Simulation summary

According to r²SCAN, Ni₂TaIn in #225 (remark: metallic, and in good metals electrons carry most of the heat) has an electronic thermal conductivity by Wiedemann Franz at 300 K (PBEsol) of 16 W/(m K), a bulk over shear modulus of 3.06, a longitudinal sound speed of 4.83 km/s, a transverse sound speed of 2.31 km/s, a mean sound speed of 2.59 km/s, a Debye temperature of 318 K and a minimum lattice thermal conductivity of 0.89 W/(m K).

At the r²SCAN level, NiSi2 in Cmce (remark: metallic, and in good metals electrons carry most of the heat) shows an electronic thermal conductivity by Wiedemann Franz at 300 K of 39 W/(m K), a bulk over shear modulus of 1.98, a longitudinal sound speed of 7.41 km/s, a transverse sound speed of 4.07 km/s, a mean sound speed of 4.54 km/s, a Debye temperature of 581 K and a minimum lattice thermal conductivity of 1.6 W/(m K).

According to r²SCAN, Mg₂PdIn in #123 (remark: metallic, and in good metals electrons carry most of the heat) has an electronic thermal conductivity by Wiedemann Franz at 300 K of 120 W/(m K), a bulk over shear modulus of 2.23, a longitudinal sound speed of 4.20 km/s, a transverse sound speed of 2.23 km/s, a mean sound speed of 2.49 km/s, a Debye temperature of 278 K and a minimum lattice thermal conductivity of 0.68 W/(m K).

At the r²SCAN level, FeIr4 in I4/m (remark: metallic, and in good metals electrons carry most of the heat) shows an electronic thermal conductivity by Wiedemann Franz at 300 K (PBEsol) of 26 W/(m K), a bulk over shear modulus of 1.80, a longitudinal sound speed of 5.31 km/s, a transverse sound speed of 3.00 km/s, a mean sound speed of 3.33 km/s, a Debye temperature of 413 K and a minimum lattice thermal conductivity of 1.1 W/(m K).

At the r²SCAN level, Pt₂AgZn in #123 (remark: metallic, and in good metals electrons carry most of the heat) shows an electronic thermal conductivity by Wiedemann Franz at 300 K of 210 W/(m K), a bulk over shear modulus of 3.20, a longitudinal sound speed of 4.07 km/s, a transverse sound speed of 1.91 km/s, a mean sound speed of 2.15 km/s, a Debye temperature of 259 K and a minimum lattice thermal conductivity of 0.72 W/(m K).

At the r²SCAN level, Ti₄Ga₃ in #191 (remark: metallic, and in good metals electrons carry most of the heat) shows an electronic thermal conductivity by Wiedemann Franz at 300 K of 43 W/(m K), a bulk over shear modulus of 1.24, a longitudinal sound speed of 6.64 km/s, a transverse sound speed of 4.14 km/s, a mean sound speed of 4.56 km/s, a Debye temperature of 544 K and a minimum lattice thermal conductivity of 1.3 W/(m K).

At the r²SCAN level, Ti4InC2As in P-6m2 (remark: metallic, and in good metals electrons carry most of the heat) shows an electronic thermal conductivity by Wiedemann Franz at 300 K of 29 W/(m K), a bulk over shear modulus of 1.60, a longitudinal sound speed of 6.84 km/s, a transverse sound speed of 3.99 km/s, a mean sound speed of 4.43 km/s, a Debye temperature of 545 K and a minimum lattice thermal conductivity of 1.4 W/(m K).

According to r²SCAN, IrAl₄Ge in #141 (remark: metallic, and in good metals electrons carry most of the heat) has an electronic thermal conductivity by Wiedemann Franz at 300 K of 43 W/(m K), a bulk over shear modulus of 1.93, a longitudinal sound speed of 5.65 km/s, a transverse sound speed of 3.13 km/s, a mean sound speed of 3.48 km/s, a Debye temperature of 398 K and a minimum lattice thermal conductivity of 0.98 W/(m K).

According to r²SCAN, CuGe in #194 (remark: metallic, and in good metals electrons carry most of the heat) has an electronic thermal conductivity by Wiedemann Franz at 300 K of 74 W/(m K), a bulk over shear modulus of 3.03, a longitudinal sound speed of 4.58 km/s, a transverse sound speed of 2.19 km/s, a mean sound speed of 2.46 km/s, a Debye temperature of 296 K and a minimum lattice thermal conductivity of 0.81 W/(m K).

According to r²SCAN, Sc₂Mg₂Au₃Zn in #115 (remark: metallic, and in good metals electrons carry most of the heat) has an electronic thermal conductivity by Wiedemann Franz at 300 K of 41 W/(m K), a bulk over shear modulus of 2.53, a longitudinal sound speed of 4.04 km/s, a transverse sound speed of 2.05 km/s, a mean sound speed of 2.30 km/s, a Debye temperature of 261 K and a minimum lattice thermal conductivity of 0.66 W/(m K).

According to r²SCAN, Zr₄C₃ in #12 (remark: metallic, and in good metals electrons carry most of the heat) has an electronic thermal conductivity by Wiedemann Franz at 300 K of 24 W/(m K), a bulk over shear modulus of 1.59, a longitudinal sound speed of 7.21 km/s, a transverse sound speed of 4.22 km/s, a mean sound speed of 4.68 km/s, a Debye temperature of 566 K and a minimum lattice thermal conductivity of 1.4 W/(m K).

At the r²SCAN level, GaTi₄N₂S in #187 (remark: metallic, and in good metals electrons carry most of the heat) shows an electronic thermal conductivity by Wiedemann Franz at 300 K of 22 W/(m K), a bulk over shear modulus of 1.48, a longitudinal sound speed of 7.93 km/s, a transverse sound speed of 4.72 km/s, a mean sound speed of 5.23 km/s, a Debye temperature of 670 K and a minimum lattice thermal conductivity of 1.8 W/(m K).